Calculated properties

| crystal | space group | case | theory | resistivity of a square wire of width 8 nm at 300 K [μΩ-cm] |
|---|---|---|---|---|
| B5BeTi3 | P-62m, hexagonal | - | PBEsol | 19.9 |
| Heusler ScPd2Sn | Fm-3m | - | PBEsol | 68.1 |
| NbGaSi | Cmcm | - | PBEsol | 26.8 |
| ScHfN2 | P4/mmm | - | PBEsol | 17.7 |
| Au3NV2 | P-3m1, trigonal | - | PBEsol | 18.6 |
| Sc4N3 | R-3m | - | PBEsol | 29.1 |
| Sc2SiBSe | P-6m2 | - | PBEsol | 20.8 |
| AsLi2Rh3 | P-3m1, trigonal | - | PBEsol | 19.6 |
| Sc3P2S | Immm | - | PBEsol | 24.3 |
| C3TiV2 | P-3m1, trigonal | - | PBEsol | 48.2 |
| Pt2Mo-type MoNi2 | Immm, orthorhombic | spin-orbit: if heavy | r2SCAN | 15.7 |
| MgBeBN | P-3m1 | - | PBEsol | 51.1 |
| CsIn2SbAs | Pmmn | - | PBEsol | 26.6 |
| Ca2AgN | P-1 | - | PBEsol | 50.5 |
| B5BeNbZr2 | P3m1, trigonal | - | PBEsol | 36.6 |
| Sr9O7 | P-3m1 | - | PBEsol | 70.1 |
| rock-salt zirconium nitride | - | - | PBEsol | 17.0 |
| GeNi2Zn | Fm-3m, cubic | - | PBEsol | 29.6 |
| Cu4KS3 | P4/mmm, tetragonal | - | PBEsol | 70.4 |
| Na5Ca2N | R-3m | - | PBEsol | 14.6 |
| GeNTi3 | Cmcm, orthorhombic | - | PBEsol | 20.0 |
| B8Mg3Sc | P6/mmm, hexagonal | - | PBEsol | 17.3 |
| Al4Ga2NaNi | P4/mmm, tetragonal | - | PBEsol | 19.8 |
| Sc12C5S7 | C2/m | - | PBEsol | 47.2 |